PBEsol at r²SCAN's lattice run on α-quartz silicon dioxide in P3221, B incorporated on the Si sublattice next to an interstitial F atom, C1-symmetric defect with net charge -1 finished: ⟨d(B–O)⟩ over 3 O neighbors of the defect B = 1.370 angstrom, d(F–Si) at the defect = 1.647 angstrom